WC gives YSc2GaO (space group Cmcm) (remark: doubtful: it includes the strain energy of another functional's geometry) a ΔE_mix vs. Cmcm Y3GaO and Cmcm Sc3GaO of 40.23 meV atom⁻¹.